formula & symmetry & functional & ⟨dNN⟩ (Rb site, 12-fold coordination) [Å] \\
\hline
Rb2TaNbO6 & Pm & PBEsol & 2.863 \\
Rb₂Ge₂Br₃I₃ & Cm & PBEsol & 4.039 \\